Relaxed structures from a DFT study of a Ge dangling bond (backed by two Si and one Ge) near the interface of SiO2 on relaxed Si0.25Ge0.75(001)

They can include metastable forms and reference structures, such as a clean host or a free molecule. Learned potentials proposed many of the starting structures, and made any amorphous part.

A reaction's end (FGe70H5O72Si66), relaxed in HSE06:
214
Lattice="11.2212 0 0 0 11.2212 0 0.0683 0.5976 30.4881" pbc="T T T"
O 10.583 5.559 0.122
O 11.145 0.311 0.373
Ge 6.684 1.169 0.499
Ge 1.679 7.417 0.489
O 5.381 9.295 0.464
O 3.589 11.117 0.456
Si 4.805 4.827 0.729
Si 6.689 6.38 0.744
Si 0.976 1.483 0.81
Si 10.092 10.367 0.835
Si 9.639 4.493 0.902
Si 5.889 8.371 1.722
Si 2.769 0.38 1.82
Ge 5.681 2.933 1.927
Ge 2.914 5.817 1.881
Ge 8.349 0.186 2.033
Ge 0.112 8.641 1.966
Ge 11.061 3.035 2.113
Ge 8.321 5.753 2.338
Ge 4.181 1.608 3.33
Ge 1.466 4.406 3.337
Ge 4.305 7.269 3.288
Ge 7.056 9.819 3.326
Ge 1.591 10.03 3.316
Ge 9.873 7.276 3.428
Ge 9.716 1.595 3.52
Ge 7.019 4.187 3.59
Ge 0.045 0.137 4.745
Si 2.925 8.628 4.747
Ge 5.594 11.307 4.685
Si 2.838 3.009 4.759
Ge 5.577 5.747 4.787
Ge 0.039 5.785 4.779
Si 8.486 8.614 4.829
Si 8.446 2.94 4.992
Ge 1.445 1.596 6.132
Ge 1.482 7.227 6.122
Ge 7.07 7.167 6.141
Ge 7.002 1.486 6.188
Si 4.184 4.366 6.171
Si 9.868 4.382 6.202
Si 4.239 9.977 6.157
Si 9.865 9.983 6.17
Ge 2.854 0.16 7.544
Ge 5.596 2.963 7.549
Ge 5.642 8.595 7.536
Ge 0.038 2.985 7.567
Ge 2.83 5.775 7.56
Ge 8.468 5.766 7.576
Ge 0.036 8.598 7.557
Ge 8.471 11.346 7.578
Ge 4.211 1.583 9.009
Ge 9.849 1.577 8.989
Ge 7.058 4.334 8.98
Ge 1.447 4.363 9.002
Ge 4.231 7.199 8.972
Ge 9.839 7.2 9.003
Ge 1.461 9.976 8.997
Ge 7.062 9.952 8.996
Si 2.851 2.999 10.398
Si 8.479 2.972 10.377
Ge 11.224 5.743 10.398
Ge 5.618 5.755 10.37
Si 2.864 8.587 10.385
Si 8.442 8.59 10.392
Ge 0.031 11.378 10.41
Ge 5.646 11.379 10.396
Si 4.244 9.963 11.745
Si 9.814 9.964 11.735
Ge 1.468 1.614 11.794
Ge 7.092 1.6 11.779
Si 9.828 4.33 11.769
Si 4.22 4.372 11.761
Ge 1.459 7.161 11.752
Ge 7.037 7.182 11.765
Ge 5.666 3.057 13.146
Ge 8.434 5.724 13.135
Ge 11.187 8.546 13.083
Ge 2.913 11.384 13.14
Ge 11.247 3.014 13.212
Ge 2.835 5.722 13.197
Ge 5.592 8.577 13.18
Ge 8.492 11.369 13.176
Ge 1.398 9.961 14.413
Ge 9.842 7.092 14.547
Ge 4.348 1.605 14.557
Ge 9.845 1.606 14.629
Ge 4.144 7.197 14.631
Ge 7.092 9.923 14.569
Ge 1.453 4.353 14.72
Ge 7.011 4.457 14.669
Si 8.514 8.531 15.921
Si 2.665 8.603 15.917
Ge 0.091 11.354 15.94
Si 2.897 2.874 16.015
Si 8.432 3.02 15.986
Ge 5.763 11.374 15.982
Ge 11.244 5.824 16.134
Ge 5.587 5.925 16.118
Ge 3.776 10.384 17.019
Si 2.053 0.875 17.103
Si 10.313 9.52 17.095
Si 7.223 1.544 17.337
Si 4.306 4.279 17.334
Si 0.833 7.85 17.254
Si 7.077 7.38 17.42
Ge 9.915 4.204 17.484
H 10.94 3.154 17.946
O 8.422 0.892 18.275
O 7.781 6.274 18.368
Si 5.571 2.68 18.529
O 3.353 5.031 18.484
O 6.482 8.522 18.45
H 3.977 10.041 18.492
O 9.888 9.939 18.63
O 1.863 0.842 18.764
O 1.018 7.742 18.905
O 4.346 1.679 18.982
Si 8.903 5.498 19.231
Si 9.003 11.071 19.37
O 0.947 5.262 19.6
Si 2.917 1.61 19.716
Si 2.421 4.649 19.736
O 9.969 6.599 19.777
O 2.208 3.061 19.878
O 6.233 3.21 19.904
Si 6.643 9.149 19.938
Si 0.344 6.722 19.967
O 7.692 10.366 20.011
O 9.947 0.593 20.465
O 8.161 4.843 20.518
O 5.198 9.687 20.466
H 0.727 2.963 20.775
Si 6.722 4.278 20.992
O 7.133 8.012 20.995
O 3.024 5.12 21.138
O 5.602 5.441 21.062
O 3.163 1.022 21.179
O 3.97 7.519 21.277
F 11.226 2.929 21.368
O 0.689 7.13 21.483
Si 4.239 5.989 21.713
Si 4.416 9.007 21.722
Si 10.552 11.492 21.945
O 3.128 9.852 22.177
O 10.086 9.96 22.165
O 0.943 11.466 22.195
O 6.849 3.496 22.384
Si 2.545 11.359 22.375
Si 6.931 8.02 22.605
O 5.535 8.816 22.903
O 9.85 1.19 23.061
Si 0.5 6.889 23.067
O 6.891 6.512 23.167
O 4.205 5.835 23.317
O 11.025 5.473 23.39
O 8.142 8.721 23.353
Si 9.672 9.152 23.481
O 10.727 7.976 23.693
O 3.098 0.652 23.805
O 1.918 6.999 23.82
Si 6.561 3.065 23.908
O 5.193 2.228 24.047
Si 9.319 1.946 24.374
O 7.712 2.047 24.38
O 9.895 3.43 24.395
Si 3.202 6.309 24.497
Si 10.14 4.98 24.646
Si 7.167 5.933 24.657
O 6.53 4.444 24.778
O 8.763 5.807 24.821
O 9.687 10.039 24.793
Si 4.085 1.385 24.863
O 2.805 5.017 25.36
O 3.937 7.39 25.439
O 9.774 1.194 25.734
O 3.203 2.446 25.689
O 6.532 6.998 25.713
O 4.755 11.583 25.943
O 10.964 5.171 26.015
Si 10.217 10.891 26.01
O 0.61 10.783 26.123
Si 3.224 3.878 26.412
Si 5.193 7.598 26.438
O 5.218 9.163 26.865
O 4.654 4.191 27.087
Si 4.508 10.588 27.212
O 9.58 10.273 27.363
O 2.903 10.441 27.374
Si 1.42 11.029 27.505
O 2.186 3.841 27.622
Si 10.729 5.085 27.599
O 1.324 1.379 27.816
O 5.01 6.716 27.782
O 9.229 5.589 27.962
O 10.942 3.562 28.147
Si 5.239 5.172 28.222
O 6.8 4.767 28.348
O 0.581 6.093 28.286
Si 1.173 2.869 28.388
Si 10.303 9.745 28.705
O 0.639 10.226 28.674
O 5.038 11.163 28.652
O 10.347 8.151 28.891
Si 8.071 5.438 29.074
Si 0.182 7.075 29.513
H 7.441 2.318 29.743
O 4.524 4.99 29.66
O 7.534 6.833 29.749
O 1.555 2.84 29.949
O 9.502 10.389 29.944
O 8.669 4.483 30.259
Si 5.105 11.333 30.288
H 2.749 9.032 30.434

A reaction's end (FGe70H5O72Si66), relaxed in HSE06:
214
Lattice="11.2212 0 0 0 11.2212 0 0.0683 0.5976 30.4881" pbc="T T T"
O 10.574 5.567 0.115
O 11.144 0.304 0.375
Ge 6.685 1.165 0.498
Ge 1.677 7.415 0.487
O 5.382 9.291 0.465
O 3.589 11.114 0.457
Si 4.806 4.823 0.729
Si 6.69 6.376 0.745
Si 0.976 1.477 0.807
Si 10.091 10.361 0.837
Si 9.641 4.494 0.899
Si 5.891 8.368 1.722
Si 2.77 0.376 1.821
Ge 5.682 2.929 1.927
Ge 2.915 5.814 1.879
Ge 8.35 0.183 2.034
Ge 0.113 8.636 1.968
Ge 11.065 3.034 2.108
Ge 8.323 5.748 2.339
Ge 4.184 1.603 3.33
Ge 1.471 4.401 3.336
Ge 4.308 7.264 3.288
Ge 7.059 9.814 3.327
Ge 1.594 10.024 3.317
Ge 9.876 7.27 3.43
Ge 9.72 1.593 3.516
Ge 7.022 4.181 3.591
Ge 0.048 0.132 4.744
Si 2.929 8.623 4.747
Ge 5.598 11.302 4.686
Si 2.843 3.004 4.758
Ge 5.58 5.742 4.787
Ge 0.045 5.779 4.78
Si 8.491 8.61 4.83
Si 8.451 2.935 4.991
Ge 1.45 1.591 6.129
Ge 1.489 7.22 6.124
Ge 7.075 7.162 6.141
Ge 7.009 1.48 6.189
Si 4.19 4.36 6.173
Si 9.874 4.375 6.202
Si 4.244 9.97 6.157
Si 9.871 9.977 6.171
Ge 2.86 0.155 7.541
Ge 5.648 8.589 7.537
Ge 0.045 2.977 7.566
Ge 5.604 2.957 7.55
Ge 2.836 5.769 7.564
Ge 8.475 5.761 7.574
Ge 0.043 8.591 7.559
Ge 8.479 11.34 7.58
Ge 4.217 1.575 9.008
Ge 9.861 1.569 8.992
Ge 7.071 4.327 8.98
Ge 1.453 4.353 9.002
Ge 4.241 7.192 8.974
Ge 9.847 7.19 9.003
Ge 7.07 9.945 8.997
Ge 1.471 9.971 8.996
Si 2.858 2.99 10.398
Si 8.494 2.968 10.378
Ge 5.633 5.748 10.37
Ge 11.229 5.731 10.4
Si 2.875 8.584 10.384
Si 8.451 8.58 10.393
Ge 0.044 11.369 10.414
Ge 5.653 11.372 10.395
Ge 1.464 7.157 11.742
Si 9.825 9.95 11.735
Si 4.256 9.957 11.749
Ge 1.479 1.606 11.801
Ge 7.101 1.597 11.771
Si 9.838 4.322 11.783
Si 4.232 4.364 11.754
Ge 7.048 7.175 11.771
Ge 5.68 3.053 13.143
Ge 11.193 8.527 13.087
Ge 2.928 11.378 13.146
Ge 0.041 3.006 13.226
Ge 2.855 5.73 13.177
Ge 8.444 5.719 13.151
Ge 5.604 8.57 13.185
Ge 8.497 11.359 13.161
Ge 1.418 9.932 14.405
Ge 4.383 1.591 14.557
Ge 9.852 1.569 14.626
Ge 9.858 7.071 14.575
Ge 4.157 7.186 14.633
Ge 7.114 9.912 14.566
Ge 1.508 4.359 14.709
Ge 7.009 4.459 14.682
Si 8.527 8.528 15.932
Si 2.676 8.585 15.919
Ge 0.117 11.313 15.93
Si 2.95 2.865 16.011
Si 8.419 2.995 15.982
Ge 5.779 11.352 15.979
H 0.11 2.998 16.09
Ge 5.58 5.926 16.145
Ge 0.055 5.805 16.168
H 0.265 2.663 16.742
Ge 3.796 10.363 17.014
Si 2.089 0.856 17.1
Si 10.324 9.514 17.111
Si 7.202 1.543 17.338
Si 0.844 7.845 17.27
Si 4.277 4.302 17.381
Si 7.041 7.44 17.433
Ge 9.775 4.288 17.551
O 8.393 0.893 18.285
O 7.705 6.371 18.45
O 6.461 8.612 18.44
Si 5.567 2.695 18.546
F 10.682 3.076 18.475
O 3.274 5.068 18.475
H 3.999 10.018 18.485
O 9.892 9.961 18.637
O 1.909 0.825 18.756
O 1.031 7.74 18.921
O 4.39 1.657 19.02
Si 8.836 5.611 19.304
Si 9.006 11.094 19.377
O 0.879 5.262 19.637
Si 2.935 1.616 19.724
Si 2.358 4.642 19.745
O 9.946 6.683 19.81
O 2.273 3.064 19.867
O 6.315 3.231 19.877
Si 6.635 9.19 19.948
Si 0.332 6.743 19.988
O 7.712 10.381 20.049
O 9.959 0.614 20.473
O 5.196 9.726 20.492
O 8.138 4.937 20.602
Si 6.704 4.298 21.005
O 5.543 5.417 21.05
O 7.108 8.022 20.986
O 2.956 5.168 21.138
O 3.177 1.015 21.186
O 3.972 7.537 21.271
O 0.68 7.171 21.499
Si 4.195 5.998 21.702
Si 4.412 9.021 21.733
Si 10.556 11.481 21.944
O 3.118 9.851 22.199
O 10.072 9.964 22.182
O 0.943 11.481 22.188
O 6.824 3.494 22.384
Si 2.548 11.365 22.376
Si 6.916 8.013 22.598
O 5.529 8.818 22.914
O 9.897 1.248 23.03
Si 0.495 6.914 23.079
O 6.87 6.502 23.154
O 4.183 5.844 23.309
O 8.138 8.694 23.348
O 11.015 5.493 23.381
Si 9.655 9.153 23.497
O 10.729 7.997 23.726
O 3.089 0.659 23.813
O 1.908 7.011 23.838
Si 6.56 3.06 23.909
O 5.196 2.223 24.061
O 7.722 2.039 24.355
Si 9.33 1.963 24.357
O 9.881 3.455 24.376
Si 3.193 6.312 24.501
Si 10.131 5.003 24.641
Si 7.158 5.935 24.648
O 6.541 4.437 24.781
O 8.756 5.831 24.813
O 9.643 10.065 24.793
Si 4.081 1.384 24.87
O 2.799 5.015 25.359
O 3.93 7.387 25.448
O 9.794 1.214 25.715
O 3.201 2.447 25.695
O 6.523 6.999 25.704
O 4.753 11.582 25.947
O 10.957 5.18 26.009
Si 10.208 10.905 26.006
O 0.601 10.772 26.112
Si 3.222 3.88 26.413
Si 5.189 7.597 26.439
O 5.215 9.162 26.866
O 4.654 4.197 27.084
Si 4.503 10.586 27.214
O 9.573 10.297 27.365
O 2.896 10.44 27.366
Si 1.414 11.028 27.492
O 2.187 3.842 27.625
Si 10.726 5.088 27.594
O 1.314 1.381 27.794
O 5.017 6.717 27.786
O 9.226 5.589 27.959
O 10.94 3.563 28.136
Si 5.241 5.171 28.223
O 6.8 4.762 28.349
O 0.579 6.094 28.282
Si 1.169 2.866 28.379
Si 10.3 9.753 28.7
O 0.635 10.233 28.668
O 5.031 11.159 28.654
O 10.348 8.157 28.874
Si 8.071 5.435 29.074
Si 0.178 7.08 29.506
H 7.442 2.313 29.742
O 4.525 4.988 29.659
O 7.535 6.829 29.75
O 1.55 2.826 29.94
O 9.501 10.384 29.946
O 8.672 4.479 30.256
Si 5.105 11.329 30.289
H 2.749 9.032 30.438
